PBEsol on HSE06 geometries predicts that Zn on Si's site next to Zn on Si's site in diamond cubic Si (Fd-3m) (charge -1, spin 1/2, about C2h symmetry, nucleus: Si with 1 Zn at 2.33 Å and 3 Si at 2.33 to 2.36 Å, 4.02 Å from the atom with the most spin, mean of 2 alike) (remark: probably depends on the cell's size; rough, as it's sensitive to the k-mesh; the isotropic part lacks core polarization) has an isotropic hyperfine interaction with the ²⁹Si nucleus of 4.77 MHz and a ²⁹Si anisotropic hyperfine parameter b (with A∥ = a + 2b) of -0.79 MHz. DD-PBE0 on HSE06 geometries gives Mg substituting for Si (Mg_Si) in alpha-quartz silica (charge -1, spin 1/2, about C1 symmetry, nucleus: Si with 4 O at 1.56 to 1.64 Å, 3.65 Å from the atom with the most spin) (remark: HSE06, which gave the structure, may spread the hole too far; the isotropic part lacks core polarization) an isotropic hyperfine interaction with the ²⁹Si nucleus of 0.36 MHz and a ²⁹Si anisotropic hyperfine parameter b (with A∥ = a + 2b) of -0.29 MHz. HSE06 predicts that a vacancy of Si next to interstitial O in beta-Si3N4 (P63/m) (charge +3, spin 1/2, about C1 symmetry, nucleus: Si with 4 N at 1.71 to 1.89 Å, 2.91 Å from the atom with the most spin) (remark: the isotropic part lacks core polarization) has an isotropic hyperfine interaction with the ²⁹Si nucleus of -9.43 MHz and a ²⁹Si anisotropic hyperfine parameter b (with A∥ = a + 2b) of -2.19 MHz. DD-PBE0 on HSE06 geometries predicts that Mg on Si's site in 4H-SiC (P63mc) (4H polytype, charge 0, spin 1, on the quasi-cubic site of Si, about Cs symmetry, nucleus: Si with 4 C at 1.85 to 1.89 Å, 1.85 Å from the atom with the most spin, mean of 2 alike) (remark: the isotropic part lacks core polarization) has an isotropic hyperfine interaction with the ²⁹Si nucleus of 12.4 MHz and a ²⁹Si anisotropic hyperfine parameter b (with A∥ = a + 2b) of -0.41 MHz.